First-principles data

α-La(IO3)3 by HSE06 hybrid DFT -> calculated energy band gap 4.59 eV
orthorhombic Mg3WN4 (Pmn21, no. 31), temperature: 300, mass of: W, mass: 24.3 by Boltzmann equation in r²SCAN, with W's mass set to 24.3 -> orientation-averaged phonon thermal conductivity at room temperature from the Boltzmann transport equation using r²SCAN and a modified mass for one element 43.88 W m⁻¹ K⁻¹, largest eigenvalue of κ_lat (r2SCAN, phonon BTE, T = 300 K, one element's mass altered) 47.23 W m⁻¹ K⁻¹, lowest directional κL at room temperature (r2SCAN, phonon BTE, mass of one element altered) 40.05 W m⁻¹ K⁻¹, κL,max/κL,min at room temperature (r²SCAN, BTE, mass of one element modified) 1.18, isotopically pure average lattice thermal conductivity at room temperature (r2SCAN, BTE, one element's mass changed) 46.42 W m⁻¹ K⁻¹, mean relative phonon linewidth at room temperature (BTE, r2SCAN, one element's mass changed) 0.63 %
SnVO4 (Cmmm), start: r²SCAN by G₀W₀@r²SCAN -> G0W0 quasiparticle band gap (r2SCAN starting point) 1.46 eV, minimum direct quasiparticle gap within a single spin channel (G_0W_0, r²SCAN starting point) 1.57 eV, splitting between majority- and minority-spin conduction band minima in r²SCAN-based G0W0 0.64 eV, energy separation between the spin-up and spin-down valence band maxima in single-shot GW starting from r2SCAN 1.58 eV
cubic Tl12As (Im-3, no. 204) by r2SCAN meta-GGA -> calculated density 10.70 g/cm^3, ΔE vs. competing phases 37 meV/atom, cohesive energy Ec 2.12 eV/atom, density of states at the Fermi level 0.49 per eV per atom
rhombohedral Mn12Ge5 (R32, no. 155) by r2SCAN meta-GGA -> calculated density 6.78 g/cm^3, ΔE vs. competing phases 27 meV/atom, cohesive energy Ec 3.56 eV/atom, density of states at the Fermi level 0.62 per eV per atom
monoclinic Ag3CdI3 (C2/m, no. 12) by r²SCAN+rVV10 -> K0 10 GPa
tetragonal CaBe2N2 (I4/mcm, no. 140), (001) slab by r2SCAN meta-GGA -> E_vac − E_VBM 2.01 eV
tetragonal Ca2HgZnS4 (I-42m, no. 121), (101) slab by r2SCAN meta-GGA (remark: may be polar) -> surface formation energy 0.82 J m⁻²
tetragonal Ti3Tc2Sn (P4/mmm, no. 123) by r2SCAN meta-GGA -> ΔHf -0.52 eV/atom
Heusler Fe2MnGe, (111) slab by r2SCAN meta-GGA -> surface formation energy 1.82 J m⁻²
monoclinic SrLaMnSbO6 (Pc, no. 7) by r2SCAN meta-GGA -> ΔHf -2.65 eV/atom
V2GaN MAX phase by PBEsol with the coupling to phonons -> Sommerfeld constant γ 9.74 mJ/(mol K²)